Simulation summary

| Compound | Symmetry | Case | Functional | Volume [Å³/atom] |
|---|---|---|---|---|
| NbSn2PtS8 | P2/m, No. 10 | - | HSE06+D3(BJ) | 20.4 |
| Cd4SeTe3 | P-4m2, No. 115 | - | PBEsol | 32.6 |
| SrMgGa2 | Fm-3m, No. 225 | - | HSE06 | 23.8 |
| Ti4SnGeAs2Te4 | I-42m, No. 121 | at a pressure of 3 GPa | r2SCAN+D3(BJ) | 19.5 |